Simulation summary

[ωB97M-V//ωB97X-D3(BJ)] the gas-phase protolysis Ir(hfac)(CO)2 + HCl → IrCl(CO)2 + Hhfac, Hhfac: hexafluoroacetylacetone (enol), hfac: hexafluoroacetylacetonate: Eckart κ(T) for the highest transition state at T = 100 °C = 1, Eckart κ(T) for the highest transition state at T = 200 °C = 1, Eckart κ(T) for the highest transition state at T = 300 °C = 1, Eckart κ(T) for the highest transition state at T = 400 °C = 1
[ωB97M-V//ωB97X-D3(BJ)] gas-phase reaction of MoBr4 with H2O giving the oxidative-addition product MoH(OH)Br4: κ_Eck at 100 °C for the highest TS along the path on the singlet PES = 3, κ_Eck at 200 °C for the highest TS along the path on the singlet PES = 1.9, κ_Eck at 300 °C for the highest TS along the path on the singlet PES = 1.5, κ_Eck at 400 °C for the highest TS along the path on the singlet PES = 1.3
[ωB97M-V//ωB97X-D3(BJ)] gas-phase addition MoO2(acac)2 + BH3 → MoH(O)(BH2O)(acac)2, acac: acetylacetonate: Eckart κ(T) for the highest transition state at T = 100 °C = 1, Eckart κ(T) for the highest transition state at T = 200 °C = 1, Eckart κ(T) for the highest transition state at T = 300 °C = 1, Eckart κ(T) for the highest transition state at T = 400 °C = 1
[ωB97M-V//ωB97X-D3(BJ)] the gas-phase silylation MoH2(EtCp)2 + SiH4 → MoH2(EtCp)(SiH3) + EtCpH, EtCpH: 1-ethylcyclopentadiene: κ_Eck at 100 °C for the highest TS along the path on the singlet PES = 1, κ_Eck at 200 °C for the highest TS along the path on the singlet PES = 1, κ_Eck at 300 °C for the highest TS along the path on the singlet PES = 1, κ_Eck at 400 °C for the highest TS along the path on the singlet PES = 1
[ωB97M-V//ωB97X-D3(BJ)] reaction RuOF4(g) + SiHCl3(g) → RuO(SiCl3)F3(g) + HF(g): Eckart κ(T) for the highest transition state at T = 100 °C = 3.6, Eckart κ(T) for the highest transition state at T = 200 °C = 2, Eckart κ(T) for the highest transition state at T = 300 °C = 1.6, Eckart κ(T) for the highest transition state at T = 400 °C = 1.4
[ωB97M-V//ωB97X-D3(BJ)] protolytic elimination of HBr from W(OH)Br4 + H2O to form W(OH)2Br3 in the gas phase: Eckart κ(T) for the highest transition state at T = 100 °C = 1.3, Eckart κ(T) for the highest transition state at T = 200 °C = 1.2, Eckart κ(T) for the highest transition state at T = 300 °C = 1.1, Eckart κ(T) for the highest transition state at T = 400 °C = 1.1
[ωB97M-V//ωB97X-D3(BJ)] gas-phase protolysis PtH(CH3)(cod) + H2 → PtH2(cod) + CH4, cod: 1,5-cyclooctadiene: Eckart κ(T) for the highest transition state at T = 100 °C = 1.9, Eckart κ(T) for the highest transition state at T = 200 °C = 1.5, Eckart κ(T) for the highest transition state at T = 300 °C = 1.3, Eckart κ(T) for the highest transition state at T = 400 °C = 1.2
[ωB97M-V//ωB97X-D3(BJ)] the gas-phase oxidative addition RhCp(CO) + HF → RhHCpF(CO): Eckart κ(T) for the highest transition state at T = 100 °C = 2.1, Eckart κ(T) for the highest transition state at T = 200 °C = 1.6, Eckart κ(T) for the highest transition state at T = 300 °C = 1.4, Eckart κ(T) for the highest transition state at T = 400 °C = 1.3
[ωB97M-V//ωB97X-D3(BJ)] the gas-phase insertion SiH(CH3)3 + GeH2 → CH3GeH2SiH(CH3)CH3: Eckart κ(T) for the highest transition state at T = 100 °C = 1.1, Eckart κ(T) for the highest transition state at T = 200 °C = 1.1, Eckart κ(T) for the highest transition state at T = 300 °C = 1, Eckart κ(T) for the highest transition state at T = 400 °C = 1
[ωB97M-V//ωB97X-D3(BJ)] SiH2I2 + SiHCl → SiH2ClSiHI2 (insertion, gas phase): Eckart κ(T) for the highest transition state at T = 100 °C = 1, Eckart κ(T) for the highest transition state at T = 200 °C = 1, Eckart κ(T) for the highest transition state at T = 300 °C = 1, Eckart κ(T) for the highest transition state at T = 400 °C = 1
[ωB97M-V//ωB97X-D3(BJ)] addition channel of the gas-phase OsO4 + N2H4 reaction leading to OsO3(NH2NH)(OH): Eckart κ(T) for the highest transition state at T = 100 °C = 2.9, Eckart κ(T) for the highest transition state at T = 200 °C = 1.9, Eckart κ(T) for the highest transition state at T = 300 °C = 1.5, Eckart κ(T) for the highest transition state at T = 400 °C = 1.4
[ωB97M-V//ωB97X-D3(BJ)] protolytic elimination of HCl from MoCl4 + HBr to form MoBrCl3 in the gas phase: Eckart κ(T) for the highest transition state at T = 100 °C = 1, Eckart κ(T) for the highest transition state at T = 200 °C = 1, Eckart κ(T) for the highest transition state at T = 300 °C = 1, Eckart κ(T) for the highest transition state at T = 400 °C = 1
[ωB97M-V//ωB97X-D3(BJ)] protolytic elimination of HF from W(OH)3F3 + H2O to form W(OH)4F2 in the gas phase: Eckart κ(T) for the highest transition state at T = 100 °C = 1, Eckart κ(T) for the highest transition state at T = 200 °C = 1, Eckart κ(T) for the highest transition state at T = 300 °C = 1, Eckart κ(T) for the highest transition state at T = 400 °C = 1
[ωB97M-V//ωB97X-D3(BJ)] gas-phase silylation Ir(cod)Cp + SiH4 → Ir(SiH3)(cod) + CpH, cod: 1,5-cyclooctadiene: Eckart κ(T) for the highest transition state at T = 100 °C = 1, Eckart κ(T) for the highest transition state at T = 200 °C = 1, Eckart κ(T) for the highest transition state at T = 300 °C = 1, Eckart κ(T) for the highest transition state at T = 400 °C = 1
[ωB97M-V//ωB97X-D3(BJ)] gas-phase oxygen transfer NbCp(CO)3 + N2O → NbOCp(CO)3 + N2: Eckart κ(T) for the highest transition state at T = 100 °C = 1, Eckart κ(T) for the highest transition state at T = 200 °C = 1, Eckart κ(T) for the highest transition state at T = 300 °C = 1, Eckart κ(T) for the highest transition state at T = 400 °C = 1
[ωB97M-V//ωB97X-D3(BJ)] gas-phase ligand exchange Co(Me-amd)2 + BH3 → CoH(Me-amd) + BH2N(C(CH3)(NCH3))(CH3), Me-amd: N,N'-dimethylacetamidinate: Eckart κ(T) for the highest transition state at T = 100 °C = 1, Eckart κ(T) for the highest transition state at T = 200 °C = 1, Eckart κ(T) for the highest transition state at T = 300 °C = 1, Eckart κ(T) for the highest transition state at T = 400 °C = 1
[ωB97M-V//ωB97X-D3(BJ)] the gas-phase abstraction Sn(N(CH3)2)4 + CH3 → Sn(CH3NCH2)(N(CH3)2)3 + CH4: Eckart κ(T) for the highest transition state at T = 100 °C = 4.2, Eckart κ(T) for the highest transition state at T = 200 °C = 2.4, Eckart κ(T) for the highest transition state at T = 300 °C = 1.8, Eckart κ(T) for the highest transition state at T = 400 °C = 1.5
[ωB97M-V//ωB97X-D3(BJ)] protolytic elimination of HBr from BBrI2 + HI to form BI3 in the gas phase: Eckart κ(T) for the highest transition state at T = 100 °C = 1.7, Eckart κ(T) for the highest transition state at T = 200 °C = 1.4, Eckart κ(T) for the highest transition state at T = 300 °C = 1.3, Eckart κ(T) for the highest transition state at T = 400 °C = 1.2
[ωB97M-V//ωB97X-D3(BJ)] gas-phase abstraction Cu(P(CH3)3)Cp + O → Cu(P(CH2)(CH3)2)Cp + OH: Eckart κ(T) for the highest transition state at T = 100 °C = 1, Eckart κ(T) for the highest transition state at T = 200 °C = 1, Eckart κ(T) for the highest transition state at T = 300 °C = 1, Eckart κ(T) for the highest transition state at T = 400 °C = 1
[ωB97M-V//ωB97X-D3(BJ)] gas-phase insertion NbH3Cp2 + SiCl2 → NbH2(SiHCl2)Cp2: Eckart κ(T) for the highest transition state at T = 100 °C = 1, Eckart κ(T) for the highest transition state at T = 200 °C = 1, Eckart κ(T) for the highest transition state at T = 300 °C = 1, Eckart κ(T) for the highest transition state at T = 400 °C = 1
[ωB97M-V//ωB97X-D3(BJ)] protolytic ligand substitution of TaCl5(g) with CH3C(O)OH(g) that produces Ta(CH3C(O)O)Cl4(g) and releases HCl(g): Eckart κ(T) for the highest transition state at T = 100 °C = 1, Eckart κ(T) for the highest transition state at T = 200 °C = 1, Eckart κ(T) for the highest transition state at T = 300 °C = 1, Eckart κ(T) for the highest transition state at T = 400 °C = 1
[ωB97M-V//ωB97X-D3(BJ)] the gas-phase ligand exchange SiH3OCH3 + BH3 → SiH4 + BH2OCH3: Eckart κ(T) for the highest transition state at T = 100 °C = 1, Eckart κ(T) for the highest transition state at T = 200 °C = 1, Eckart κ(T) for the highest transition state at T = 300 °C = 1, Eckart κ(T) for the highest transition state at T = 400 °C = 1
[ωB97M-V//ωB97X-D3(BJ)] bimolecular gas-phase exchange BBr3 + SiH2Cl2 → BHBr2 + SiHBrCl2: Eckart κ(T) for the highest transition state at T = 100 °C = 1, Eckart κ(T) for the highest transition state at T = 200 °C = 1, Eckart κ(T) for the highest transition state at T = 300 °C = 1, Eckart κ(T) for the highest transition state at T = 400 °C = 1
[ωB97M-V//ωB97X-D3(BJ)] gas-phase oxidative addition Ru(C2H5)Cp(CO) + PH3 → RuH(C2H5)(PH2)Cp(CO): Eckart κ(T) for the highest transition state at T = 100 °C = 1.3, Eckart κ(T) for the highest transition state at T = 200 °C = 1.2, Eckart κ(T) for the highest transition state at T = 300 °C = 1.1, Eckart κ(T) for the highest transition state at T = 400 °C = 1.1
[ωB97M-V//ωB97X-D3(BJ)] gas-phase protolysis SiH(N(CH3)2)3 + HBr → SiHBr(N(CH3)2)2 + HN(CH3)2: Eckart κ(T) for the highest transition state at T = 100 °C = 1, Eckart κ(T) for the highest transition state at T = 200 °C = 1, Eckart κ(T) for the highest transition state at T = 300 °C = 1, Eckart κ(T) for the highest transition state at T = 400 °C = 1
[ωB97M-V//ωB97X-D3(BJ)] the gas-phase protolysis Ga(CH3)3 + PH3 → Ga(CH3)2(PH2) + CH4: Eckart κ(T) for the highest transition state at T = 100 °C = 4.2, Eckart κ(T) for the highest transition state at T = 200 °C = 2.2, Eckart κ(T) for the highest transition state at T = 300 °C = 1.7, Eckart κ(T) for the highest transition state at T = 400 °C = 1.5
[ωB97M-V//ωB97X-D3(BJ)] gas-phase protolysis Mo(CH2CHCH2)Cp(CO)2 + HN(CH3)2 → Mo(N(CH3)2)Cp(CO)2 + CH3CHCH2: Eckart κ(T) for the highest transition state at T = 100 °C = 2.2, Eckart κ(T) for the highest transition state at T = 200 °C = 1.6, Eckart κ(T) for the highest transition state at T = 300 °C = 1.4, Eckart κ(T) for the highest transition state at T = 400 °C = 1.3
[ωB97M-V//ωB97X-D3(BJ)] gas-phase oxidative addition Rh(C2H4)Cp + HF → RhH(C2H4)CpF: Eckart κ(T) for the highest transition state at T = 100 °C = 2.2, Eckart κ(T) for the highest transition state at T = 200 °C = 1.6, Eckart κ(T) for the highest transition state at T = 300 °C = 1.4, Eckart κ(T) for the highest transition state at T = 400 °C = 1.3
[ωB97M-V//ωB97X-D3(BJ) (ωB97X-V for some structures)] the gas-phase ligand exchange Mo(CH3)F5 + Al(CH3)3 → Mo(CH3)2F4 + Al(CH3)2F: Eckart κ(T) for the highest transition state at T = 100 °C = 1, Eckart κ(T) for the highest transition state at T = 200 °C = 1, Eckart κ(T) for the highest transition state at T = 300 °C = 1, Eckart κ(T) for the highest transition state at T = 400 °C = 1
[ωB97M-V//ωB97X-D3(BJ)] gas-phase ligand exchange SiH2I2 + SiH2I2 → SiHI3 + SiH3I: Eckart κ(T) for the highest transition state at T = 100 °C = 1, Eckart κ(T) for the highest transition state at T = 200 °C = 1, Eckart κ(T) for the highest transition state at T = 300 °C = 1, Eckart κ(T) for the highest transition state at T = 400 °C = 1
[ωB97M-V//ωB97X-D3(BJ)] gas-phase reaction Hf(CH3O)(MeCp)2(CH3) + cyclo[OSiH2OSiH2] → Hf(OSiH2OSiH2(cyclo[C(CH3)CHCHCHCH]))(CH3O)(MeCp)(CH3), second reactant: a molecular model of a siloxane ring of two Si; surface modeled: silica: Eckart κ(T) for the highest transition state at T = 100 °C = 1, Eckart κ(T) for the highest transition state at T = 200 °C = 1, Eckart κ(T) for the highest transition state at T = 300 °C = 1, Eckart κ(T) for the highest transition state at T = 400 °C = 1
[ωB97M-V//ωB97X-D3(BJ)] bimolecular gas-phase exchange SnHCl + SiH4 → SnH2 + SiH3Cl: Eckart κ(T) for the highest transition state at T = 100 °C = 1.1, Eckart κ(T) for the highest transition state at T = 200 °C = 1.1, Eckart κ(T) for the highest transition state at T = 300 °C = 1, Eckart κ(T) for the highest transition state at T = 400 °C = 1